First-principles data

Within r2SCAN+rVV10, the Hf_{Ti} defect in ordered Zr₀.₅Ti₀.₅Te₂ (space group P2/m) (1 in 4) (remark: doubtful: it includes the strain energy of another functional's geometry) is found to have a substitution energy E_sub of -0.52 eV.
Within vdW-DF-cx, the Ag_{Cd} defect (site 2 of 3) in BaCd₁₁ (space group I4₁/amd) (1 in 22) (remark: doubtful: it includes the strain energy of another functional's geometry) is found to have a substitution energy E_sub of 0.03 eV.
Within r2SCAN meta-GGA, the In_{Sn} defect (next to 4 Sn) in Sn₂SiGe₃ (space group P3m1) (1 in 12) is found to have a substitution energy E_sub of -0.16 eV.
Within r2SCAN meta-GGA, the Cl_{O} defect in CsOs₂O₆ (space group I4₁/amd) (1 in 24) is found to have a substitution energy E_sub of 1.01 eV.